First-principles data

Within r2SCAN ΔSCF on r2SCAN+rVV10 geometries, a surface Zn atom (bonded to 3 O, and to N of the adsorbate; 1.6 Å below the adsorbate-free surface's top heavy atom) beside reacted ZrCp(NMe2)3 (split into C9H17N2Zr (on O and Zn) and C2H6N (on Ga)) on bare, unpassivated amorphous InGaZnO4 (coverage 0.86 per nm²) (remark: its lab check passed, but had no case like this; one small patch, and a learned potential made the glass; other products may be lower) is found to have a Zn 2p3/2 relative binding energy (substrate line set to zero) of -0.08 eV, an initial-state component of the Zn 2p3/2 binding energy shift with respect to the substrate line of 0.04 eV and a ΔBE_final(Zn 2p3/2) vs. substrate peak of -0.12 eV.

A surface Zn atom (bonded to 3 O, and to Br of the adsorbate; 1.4 Å below the adsorbate-free surface's top heavy atom; one of 2 alike) beside reacted HBr (split into Br (on Zn) and H (on O)) on hydroxylated w-ZnO(0001) with a bridging OH coverage of 5.6 nm⁻² (coverage 0.92 per nm²) was studied in PBEsol ΔSCF on r2SCAN+rVV10 geometries (remark: its lab check passed, but had no case like this; the slab has an unscreened polarization field; the slab's own field lowers the top's lines by roughly 0.2 eV against the substrate's; other products may be lower), where its Zn 2p3/2 relative binding energy (substrate line set to zero) equals 0.43 eV.